With DFT-r2SCAN, we obtain for AsCuS4Sn (Imma) an a-axis hole effective mass of 0.56 mₑ, an effective hole mass parallel to b of 0.85 mₑ and an effective hole mass along the crystallographic c axis of 2.5 mₑ.
Calculations on Br2MoO2 (Pmm2) with r2SCAN+rVV10 yield an a-axis hole effective mass of 0.49 mₑ, an effective hole mass parallel to b of 2.2 mₑ and an effective hole mass along the crystallographic c axis of 14 mₑ.
With r2SCAN+rVV10, we obtain for BaMgTe2 (Pnma) an a-axis hole effective mass of 0.19 mₑ and an effective hole mass parallel to b of 2.5 mₑ.
With r2SCAN+U, we obtain for K2O12VW3 (C2/m) a hole mass along an axis tilted 11° from [10−1] of 9.1 mₑ.
With r2SCAN+rVV10, we obtain for AuBi3S5 (C2/m) a hole mass along an axis tilted 17° from [101] of 0.26 mₑ, an effective hole mass parallel to b of 0.35 mₑ and a hole mass along an axis tilted 8° from [10−1] of 0.49 mₑ.
With r2SCAN+U, we obtain for KMn4O12P3 (Pnma) an a-axis hole effective mass of 2.7 mₑ and an effective hole mass parallel to b of 2.9 mₑ.
Calculations on Cl5CsLaNa (C2/c) with r2SCAN+rVV10 yield an effective mass of holes at 14° to the a-axis of 5.5 mₑ, an effective hole mass parallel to b of 7.5 mₑ and a hole eff. mass (14° from ab-plane normal) of 33 mₑ.
Calculations on Br3Pt (R-3) with r2SCAN+rVV10 yield an ab-plane hole mass of 19 mₑ and an effective hole mass along the crystallographic c axis of 6.4 mₑ.
With r2SCAN+rVV10, we obtain for C13H18ClNO (P-1) a hole effective mass m_h* at 4° from the (100) normal of 21 mₑ and a hole mass along an axis tilted 4° from [01−1] of 31 mₑ.
Calculations on BaO4Se (P21/c) with DFT-r2SCAN yield a hole effective mass perpendicular to the ab plane of 7.2 mₑ, an effective hole mass parallel to b of 7.7 mₑ and an a-axis hole effective mass of 12 mₑ.
With r2SCAN+U, we obtain for Fe2O(CO3)2 (P321) an ab-plane hole mass of 8.8 mₑ and an effective hole mass along the crystallographic c axis of 7.6 mₑ.
Calculations on AuO5Pu (P-1) with DFT-r2SCAN yield a valence-band hole effective mass at an angle of 2° to c of 0.84 mₑ, a m_h* (9° from b) of 1.5 mₑ and a hole effective mass m_h* at 9° from the (100) normal of 5.7 mₑ.
Calculations on Be2F8KMg (P-1) with DFT-r2SCAN yield a valence-band hole effective mass at an angle of 3° to c of 3.2 mₑ and a hole mass along an axis tilted 12° from [1−10] of 20 mₑ.
Calculations on BiSb3Te6 (P21/m) with r2SCAN+rVV10 yield an a-axis hole effective mass of 0.28 mₑ, an effective hole mass parallel to b of 0.31 mₑ and a hole effective mass perpendicular to the ab plane of 2.0 mₑ.
With DFT-r2SCAN, we obtain for TbCmV2O8 (I-4m2) an ab-plane hole mass of 24 mₑ and an effective hole mass along the crystallographic c axis of 5.8 mₑ.
Calculations on 2H-LiNbSe2 with DFT-r2SCAN yield an ab-plane hole mass of 0.64 mₑ and an effective hole mass along the crystallographic c axis of 0.73 mₑ.
With DFT-r2SCAN, we obtain for CaO7Ti3 (Pnma) an effective hole mass along the crystallographic c axis of 2.2 mₑ, an effective hole mass parallel to b of 7.7 mₑ and an a-axis hole effective mass of 22 mₑ.
With r2SCAN+U, we obtain for Ra2HoCu2CoO7 (Pmmm) an effective hole mass parallel to b of 0.38 mₑ and an a-axis hole effective mass of 0.39 mₑ.
Calculations on LiPm2OsO6 (P21/c) with DFT-r2SCAN yield a hole eff. mass (6° from ab-plane normal) of 2.2 mₑ, an effective hole mass parallel to b of 3.3 mₑ and an effective mass of holes at 6° to the a-axis of 4.1 mₑ.
With r2SCAN+rVV10, we obtain for GeKRbSe3 (P-1) an effective mass of holes at 5° to the a-axis of 1.1 mₑ, a hole eff. mass (5° from ab-plane normal) of 5.6 mₑ and a hole effective mass m_h* at 6° from the b* axis of 14 mₑ.
With r2SCAN+rVV10, we obtain for AgAlAs2K2 (Ibam) an effective hole mass along the crystallographic c axis of 0.26 mₑ, an a-axis hole effective mass of 0.46 mₑ and an effective hole mass parallel to b of 47 mₑ.
Calculations on AcMg3P3 (R-3) with r2SCAN+rVV10 yield an ab-plane hole mass of 1.4 mₑ and an effective hole mass along the crystallographic c axis of 0.37 mₑ.
With DFT-r2SCAN, we obtain for CaMo2O7 (P21) an effective hole mass parallel to b of 44 mₑ.
Calculations on Mn5O14Si4 (P-1) with r2SCAN+U yield a m_h* (4° from b) of 36 mₑ.
With DFT-r2SCAN, we obtain for AgGdO12P4 (P21/c) a valence-band hole effective mass at an angle of 5° to c of 26 mₑ.
With DFT-r2SCAN, we obtain for Ba2O7Sb2 (Imma) an effective hole mass along the crystallographic c axis of 1.2 mₑ, an effective hole mass parallel to b of 1.9 mₑ and an a-axis hole effective mass of 4.8 mₑ.
With r2SCAN+U, we obtain for NiO4P (Pna21) an effective hole mass along the crystallographic c axis of 8.8 mₑ, an effective hole mass parallel to b of 12 mₑ and an a-axis hole effective mass of 17 mₑ.
Calculations on NpO6RbSr2 (P21/c) with DFT-r2SCAN yield an effective hole mass parallel to b of 3.5 mₑ, a hole eff. mass (5° from ab-plane normal) of 4.9 mₑ and an effective mass of holes at 5° to the a-axis of 9.9 mₑ.
With r2SCAN+U, we obtain for CoCu2O7Sr2Y (Fmmm) an effective hole mass parallel to b of 0.40 mₑ and an a-axis hole effective mass of 0.41 mₑ.
Calculations on CsTbTe4 (P4/nbm) with r2SCAN+rVV10 yield an ab-plane hole mass of 0.26 mₑ.
Calculations on C14H12N2O4 (P-1) with r2SCAN+rVV10 yield a hole effective mass m_h* at 2° from the (100) normal of 15 mₑ and a m_h* (3° from b) of 31 mₑ.
With DFT-r2SCAN, we obtain for Ba3TeO6 (R-3) an ab-plane hole mass of 2.9 mₑ and an effective hole mass along the crystallographic c axis of 3.0 mₑ.